| crystal | symmetry | functional | remark | hole effective mass mh* harmonically averaged over directions [m0] |
|---|---|---|---|---|
| AlNb2O8Sc | C222, #21 | PBEsol | doubtful | 3.607 |